Calculated properties

Crystal & System & Functional & Remark & Average length of the bonds undergoing the stretching vibration [Å] & Longitudinal Cartesian force constant between the bonded atoms [eV/Å²] & Participation of the named motion in the band [%] \\
\hline
α-cristobalite SiO2(101) with 4.9 single silanols per nm² & band of the Si-O stretch of OH bonded to Si (2 modes per cell) at the reacting site after the step Ge-O-H* + Hf(NMe2)4 → Ge-O-Hf(NMe2)3* + HNMe2 (earlier: GeCl4 binds at O-H and loses Cl as HCl, then H2O replaces the grafted group's Cl with OH, releasing HCl (three times)), 1.6 nm² cell & r2SCAN+rVV10 & the product may have lower forms & 1.619 & 27.4 & 69 \\